Simulation summary

PBEsol on HSE06 geometries gives the S–Nb complex (SO–NbHf) in baddeleyite-type hafnium oxide (charge -1, spin 1, on the O site with 3 Hf at a mean 2.08 Å, about C1 symmetry, nucleus: Hf with 6 O at 2.04 to 2.34 Å and 1 S at 2.37 Å, 4.41 Å from the atom with the most spin) (remark: hardly checked against measurements for such a metal; the isotropic part lacks core polarization) an A_iso(¹⁷⁷Hf) of 9.54 MHz and a dipolar ¹⁷⁷Hf hyperfine coupling constant T (A∥ = a_iso + 2T) of 0.74 MHz.